When the reaction O-H* + hexyne → O-(hexyne·H)* (hexyne = 3-hexyne) on amorphous Al2O3 with 7.2 OH/nm² (1.11 nm² of surface per supercell) is calculated with rev-vdW-DF2//r2SCAN+rVV10 (remark: not checked against measurements; includes a surface proton's move; one patch of a glass that a learned potential made; the slab has a lower form), the ΔE_rxn (separated reactants → adsorbed products, surface annealed) is -0.60 eV.

We ran RPBE//rev-vdW-DF2 on the elementary step BH2N(C(CH3)(NCH(CH3)2))(CH(CH3)2)* → BH2* + iPr-AMD* over Co(0001) (iPr-amd: N,N'-diisopropylacetamidinate) (remark: not checked against measurements) and found that its energy of reaction with all species adsorbed separately is 0.74 eV.

When the dissociation of adsorbed CHOH into adsorbed CH and OH on Si-terminated hexagonal MoSi2(10-11) is calculated with rev-vdW-DF2 (remark: not checked against measurements), the energy of reaction with all species adsorbed separately is -1.50 eV.

We ran HSE06-D3(BJ)//r2SCAN+rVV10 on the reaction Zn (adatom) + Al (top layer) → Zn (top layer) + Al (adatom) (an adatom's exchange into the top layer) on clean AlN(11-20) surface (slab model with a 1.07 nm² lateral cell) (remark: not checked against measurements) and found that its reaction energy (ΔE_rxn) is 2.52 eV and its reaction energy to the product at the most stable site found is 1.95 eV.

We ran RPBE//rev-vdW-DF2 on the reaction Ti(NH3)F3* → Ti(NH2)F3* + H* on N/Ti-terminated TiN(100) (remark: this method puts whole depositions too far uphill) and found that its energy of reaction with all species adsorbed separately is -0.56 eV.

We ran rev-vdW-DF2 on the reaction RhCp(CO)2* → RhCp(CO)* + CO* on Al/Rh-terminated RhAl(110) (remark: this method puts whole depositions too far uphill) and found that its energy of reaction with all species adsorbed separately is -0.67 eV.

When the reaction cyclo[CH(O)CHCHCHCH]* → CHCHCHCHCHO* on Ni(111) is calculated with r2SCAN+rVV10//rev-vdW-DF2 (remark: not checked against measurements), the energy of reaction with all species adsorbed separately is -0.34 eV.

We ran RPBE//rev-vdW-DF2 on Ti(CH3)(a) → Ti(CH2)(a) + H(a) on the Al-terminated (110) face of Al3Ti (remark: this method puts whole depositions too far uphill; the program warned about an electronic state) and found that its energy of reaction with all species adsorbed separately is 0.35 eV.

When the reaction O-H* + HfCl4 → O-HfCl3* + HCl on hydroxylated α-cristobalite SiO2(101) (4.9 single silanols/nm²) (1.63 nm² of surface per supercell) is calculated with optB88-vdW//r2SCAN+rVV10 (remark: not checked against measurements), the reaction energy before product desorption, relative to the separated reactants is -0.85 eV, the overall energy change of reaction from isolated reactants to isolated products is -0.50 eV, the overall energy change from isolated reactants to isolated products (with annealing of the surface) is -0.64 eV and the reaction energy for desorption of the gaseous product is 0.35 eV.

When CCHCHO(a) → CCHCO(a) + H(a) on the Ir(111) facet is calculated with r2SCAN+rVV10//rev-vdW-DF2 (remark: not checked against measurements), the energy of reaction with all species adsorbed separately is -0.07 eV.

We ran r2SCAN+rVV10 on the reaction SiMe3(NMe2) → C5H14NSi* + H* (by C-H scission, on the surface's metal atoms; SiMe3(NMe2) = (dimethylamino)trimethylsilane) on Ru(0001), with a quarter layer of O in hcp hollows (2×2) (1.01 nm² cell) (remark: not checked against measurements) and found that its reaction energy before product desorption, relative to the separated reactants is -0.85 eV.

When the reaction CoCp2 → C10H9Co* + H* (by C-H scission; CoCp2 = bis(cyclopentadienyl)cobalt) on Cu2O(100) with bridging OH at an areal density of 5.6/nm², standing in for copper's native oxide (1.43 nm² of surface per supercell) is calculated with HSE06-D3(BJ)//r2SCAN+rVV10 (remark: not checked against measurements), the ΔE_rxn (separated reactants → adsorbed products, surface annealed) is -0.85 eV.